Task: estimate the DFT (PBEsol) result for the band of the bend of OH bonded to Si (mixed with the Si-O stretch of OH bonded to Si; motion of the slab's own bonds; the higher in wavenumber of 2 such; 4 modes per cell) on α-cristobalite SiO₂(101) slab bearing 4.9 single silanols (≡Si-OH) per square nanometer of surface (cell area 1.6 nm²) (remark: such values missed their lab check in r2SCAN+rVV10).
Answer: ω_harm (intensity-weighted mean) 993 cm⁻¹